First-principles data

crystal, space group, system, theory, remark, result
NiPt3Te4, Fmmm, -, SevenNet-l3i5 (machine-learned potential), -, shear modulus (VRH average) 16.63 GPa; VRH-averaged elastic modulus E 46.40 GPa; Voigt-Reuss-Hill Poisson ratio ν_VRH 0.395; longitudinal wave velocity of the polycrystalline aggregate 3.235 km/s; transverse acoustic velocity vT in polycrystalline form 1.345 km/s; Debye temperature from elastic constants 152.8 K
GaIn2Mg3Sr3, "P-62m, hexagonal", -, PBEsol, -, lowest optical phonon frequency at Γ (imaginary shown as negative) 62.11 cm⁻¹
Pb2CdSnTe4, R3m, at 1.5 GPa, PBEsol, -, V/N 30.2 A^3/atom
Co2NiPd, P21/m, -, BEEF-vdW, -, magnetic moment per atom 1.10 Bohr magnetons per atom
BaYNaTe3, Cmcm, on the lattice of BaYAgTe3, PBEsol, -, average nearest-neighbor distance ⟨dNN⟩ 2.965 Å; average of the 4 shortest interatomic distances from the Na site 2.837 Å
Cu4ZrMg, "F-43m, cubic", -, PET-OMAD-S (machine-learned potential), -, shear modulus (VRH average) 57.29 GPa; VRH-averaged elastic modulus E 147.8 GPa; elastic stiffness coefficient c11 173.6 GPa; elastic stiffness coefficient c12 89.53 GPa; elastic stiffness coefficient c44 70.48 GPa; Voigt-Reuss-Hill Poisson ratio ν_VRH 0.290
Cd6SSe3Te2, "P3m1, trigonal", -, r2SCAN, -, V/N 24.3 A^3/atom
ordered Mg0.75Cd0.25F2, "Cmmm, orthorhombic", "+3% (100) biaxial strain, out-of-plane dimension fixed", LDA, doubtful, reciprocal of the direction-averaged inverse hole effective mass 1.595 mₑ